DFT results

compound & symmetry & system & method & remark & result \\
\hline
InSbCl6 & No. 149 & Cl_{i}^{0}, 24-atom cell & HSE06+D3(BJ) & - & theoretical widest gap near the Fermi level 1.864 eV; theoretical gap between filled and empty levels 1.603 eV; net spin moment of the cell 1 μB; largest spin moment on one atom 0.433 μB \\
half-Heusler ZrCoBi & - & - & r2SCAN meta-GGA & - & bulk modulus 130 GPa \\
Ba3Nb2S7 & I4/mmm & - & DFT (PBEsol) & - & density of states within about 0.4 eV of the Fermi level 0.261 states/eV per atom \\
RhPtNiGa (110) & No. 216 & 6.3 Å film & HSE06 hybrid DFT & doubtful: the cells may be in different spin or electronic states, so their differences needn't come from the stated change & net moment 0.4 μB per atom \\
HfZr3Al2C2 & No. 156 & Vac_{Al}^{0} (next to 6 Al and 6 Zr), 32-atom cell, from the pure elements & HSE06 hybrid DFT & doubtful: it includes the strain energy of another functional's geometry & defect formation energy 2.9 eV \\
GeS2 & Fdd2 & (010) surface, 20.7 Å film & vdW-DF3-opt2 & - & ionization potential 6.4 eV \\
HfWZn4 & No. 216 & Zn_{W}^{0}, 24-atom cell & DFT (PBEsol) & - & density of states within about 0.4 eV of the Fermi level 0.427 states/eV per atom \\
ScTe & P4/nmm & neutral Te vacancy, 32-atom cell, Sc-rich & DFT (PBEsol) & - & defect formation energy 0.9 eV \\
Hf4TiCN4 & No. 87 & O_{N}, 1 in 16 & HSE06 hybrid DFT & - & substitution energy -1.2 eV \\
SrMgAuAg & No. 160 & Hf_{Sr}, 1 in 13 & MS-PBEl & - & density of states within about 0.4 eV of the Fermi level 0.458 states/eV per atom \\
MoTe2 & - & Nb substituting for Mo in a sheet, 1 in 12 & r2SCAN meta-GGA & - & work function 5.1 eV \\
K2NaScF6 (100) & No. 87 & 11.9 Å film & DFT-LDA & - & electron affinity 2.2 eV \\
Rb3CrH6 & No. 225 & - & r²SCAN+rVV10 & - & largest spin moment on one atom 2.348 μB \\
Ir2ZnGa & P4/mmm & (110) surface, 6.4 Å film & vdW-DF-C09 & - & work function 5.0 eV \\
Ca4N2BrI & R-3m & (11-20) surface, 3.7 Å film & r²SCAN+rVV10+SOC & - & electron affinity 1.7 eV \\
Y4Co3NiSn2 & No. 8 & - & r2SCAN meta-GGA & - & energy of formation -0.5 eV per atom \\
BaPd5 & P6/mmm & Zn substituting for Pd (8-fold site), 1 in 30 & HSE06 hybrid DFT & doubtful: it includes the strain energy of another functional's geometry & substitution energy -1.3 eV \\
MoRuAl & No. 107 & - & r2SCAN meta-GGA & - & lattice constant a 2.949 Å; lattice constant c 9.779 Å; density 8.746 g/cm³; mean distance to the nearest neighbour 2.599 Å; shortest distance between two atoms 2.580 Å \\
La3Pd & Cmcm & neutral La interstitial, 24-atom cell & r2SCAN meta-GGA & - & largest shift of a host atom 0.363 Å \\
Pt2SnGeSe2 & No. 4 & - & r²SCAN0 & - & theoretical band gap 1.6 eV \\
VSn2 (101) & No. 140 & 10.3 Å film & MS1 & - & work function 4.3 eV \\
TaWS3Te & No. 8 & 2D sheet, 2 layers & DFT-LDA & - & density of states within about 0.2 eV of the Fermi level 0.545 states/eV per atom \\
NiSe5SF2 & No. 1 & - & HSE06 hybrid DFT & doubtful: it includes the strain energy of another functional's geometry & energy of mixing from NiS6F2 and NiSe6F2 in the P-1 structure 13.88 meV/atom \\
Be3ZnO4 (100) & No. 121 & 8.0 Å film & HSE06 hybrid DFT & - & mean distance to the nearest neighbour 1.604 Å; distance between the film's outermost nuclei 7.760 Å; shortest distance between two atoms 1.466 Å \\